Computed values

We ran r2SCAN+rVV10 on the reaction H2O(g) + H* → OH* + H2(g) (exchange with a surface group; the molecule's H atom bonds to the surface group's H atom, and the rest of the molecule stays on the surface) at a surface Al atom on otherwise unpassivated AlN(10-10) surface (surface supercell of 1.23 nm²) and found that its TS distance between the two H atoms that become bonded is 0.77 Å, its d(O–H) at the TS (bond cleaved) is 2.05 Å, its d(Al–H) at the TS (bond cleaved) is 2.07 Å and its lower bound on the imaginary vibrational wavenumber of the transition state is 163 1/cm.
We ran r2SCAN+rVV10 on the reaction H2 → H* + H* (dissociative adsorption) on Pd(111) surface, no adsorbates or surface termination groups (surface supercell of 1.05 nm²) (remark: r2SCAN+rVV10's magnetism here may be an artefact) and found that its transition-state interatomic distance of the H–H bond broken in the reaction is 0.96 Å and its lower bound on the imaginary vibrational wavenumber of the transition state is 191 1/cm.